DFT results

Q: What does PBEsol on r2SCAN+rVV10 geometries give for a suspended 12-cation-layer-thick TiO2 membrane cut parallel to the (110) plane of anatase (I41/amd) (H2O coverage of 3 per 25 Å² on each side) (remark: not checked against measurements; some molecules are loosely bound and turn easily; sensitive to the arrangement of H)?
A: The magnitude of the vacuum potential step across the slab is 0.05 eV.

Q: What does r2SCAN on r2SCAN+rVV10 geometries give for a freestanding (100)-oriented antipolar Pbca Hf0.5Zr0.5O2 thin film with a thickness of 6 cation layers (indexed using lattice parameters 10.0, 5.2 and 5.1 Å, alternating planes of hafnium and zirconium, uptake of 1 HCl per 27 Å² cell on each face) (remark: not checked against measurements; sensitive to the arrangement of H)?
A: The magnitude of the vacuum potential step across the slab is 0.00 eV.